First-principles data

anatase TiO2 in I41/amd, Cu on Ti's site, net spin 4 μB at charge +1 and 3 μB at charge 0
functional: r2SCAN meta-GGA
remark: the same atoms are lower as another defect; such values missed their lab check
effective phonon energy (charge +1, along the +1/0 configuration coordinate): 31 meV
relaxation energy (charge 0, from the geometry of charge +1): 0.85 eV
Huang Rhys factor (charge 0, from the geometry of charge +1): 19
effective phonon energy (charge 0, along the +1/0 configuration coordinate): 36 meV
emission width at 0 K (electron capture at charge +1): 0.46 eV